Compound, Symmetry, Case, Theory, Remark, Result
Nb6CoPt, Pm-3, -, hybrid DFT (HSE06), -, DOS near E_F (about ±0.2 eV) 0.461 states/eV per atom; spin polarisation near the Fermi level 4.43 %; largest atomic spin magnetic moment 2.061 μ_B
hcp elemental gallium, -, -, r2SCAN+D3(BJ), -, DOS near E_F (about ±0.2 eV) 0.360 states/eV per atom; Fermi-surface average of v_F 17.61 10⁵ m/s; relative energy E_rel (reference: Pa-3 structure) -15.99 meV per atom
monoclinic Pt2NiAg3, C2/m, keeping the Pt2NiCu3 lattice, r2SCAN+rVV10, -, DOS near E_F (about ±0.2 eV) 0.466 states/eV per atom
tetragonal ZrTa2C3, I4/mmm, uniaxial strain ∥ [100]: +1.2%, DFT (PBEsol), -, DOS near E_F (about ±0.2 eV) 0.300 states/eV per atom; strain energy per atom 2.351 meV per atom; longitudinal stress in uniaxial tension (+) or compression (−) 5.321 GPa
CuNbS3, P21/m, -, r2SCAN+D3(BJ), -, DOS near E_F (about ±0.2 eV) 0.134 states/eV per atom
trigonal ScTa6Nb2, P-3m1, uniaxial strain ∥ [11-20]: +1%, DFT (r2SCAN), -, DOS near E_F (about ±0.2 eV) 1.130 states/eV per atom; strain energy per atom 0.624 meV per atom; longitudinal stress in uniaxial tension (+) or compression (−) 1.246 GPa
orthorhombic SrCaMg2Ag4, Pmm2, biaxially strained by -1.2% in the (010) plane, r2SCAN-L, -, DOS near E_F (about ±0.2 eV) 0.472 states/eV per atom
monoclinic ZrNb4, C2/m, -, DFT (r2SCAN), -, DOS near E_F (about ±0.2 eV) 1.492 states/eV per atom
Ag2In2GaSn3, C222, -, DFT (LDA), doubtful, DOS near E_F (about ±0.2 eV) 0.344 states/eV per atom
Y2Co4In3, P-3m1, -, AM05, -, DOS near E_F (about ±0.2 eV) 0.516 states/eV per atom; spin polarisation near the Fermi level 20.71 %; largest atomic spin magnetic moment 1.036 μ_B
trigonal PdAs2O6 (palladium(II) metaarsenate), P-31m, biaxially strained by -1% in the (10-10) plane, DFT (r2SCAN), -, DOS near E_F (about ±0.2 eV) 0.437 states/eV per atom; strain energy per atom 1.880 meV per atom; mean in-plane normal stress in the tension-positive convention -2.543 GPa
Ta4Pd, Fmmm, on the lattice of Ta4Ni, TM, -, DOS near E_F (about ±0.2 eV) 1.010 states/eV per atom
MoReTe4, P-6m2, at 4 GPa, rev-vdW-DF2, -, DOS near E_F (about ±0.2 eV) 0.639 states/eV per atom
ScMnNi4, F-43m, -, DFT (PBEsol), -, DOS near E_F (about ±0.2 eV) 0.859 states/eV per atom; spin polarisation near the Fermi level -44.09 %; largest atomic spin magnetic moment 3.693 μ_B
hexagonal NiAuAg3In, P-6m2, keeping the NiAuCu3In lattice, hybrid DFT (HSE06), -, DOS near E_F (about ±0.2 eV) 0.225 states/eV per atom
orthorhombic La4CoBiSb, Amm2, uniaxial strain ∥ [100]: -1.5%, r2SCAN+rVV10, -, DOS near E_F (about ±0.2 eV) 0.657 states/eV per atom; strain energy per atom 2.065 meV per atom; longitudinal stress in uniaxial tension (+) or compression (−) -1.567 GPa